Computed values

InGaAl3O8 (Cm) by r²SCAN => average distance between Ga and its 4 nearest neighbours 1.896 angstrom, average distance between In and its 4 nearest neighbours 2.026 angstrom
ordered In0.25Al0.5Ga0.25P0.75Sb0.25 (Pm) by r²SCAN => average distance between Ga and its 4 nearest neighbours 2.478 angstrom, average distance between Al and its 4 nearest neighbours 2.459 angstrom